Computed values

Within DFT-PBEsol, TiMo6 in R-3m is found to have an elastic stiffness c33 of 372.9 GPa, an elastic stiffness c44 of 132.7 GPa, a Poisson's ratio (Hill) of 0.309, a longitudinal sound velocity v_l (polycrystalline) of 6.463 km/s, a transverse acoustic velocity v_T in polycrystalline form of 3.401 km/s and a θ_D from elastic constants of 456.2 K.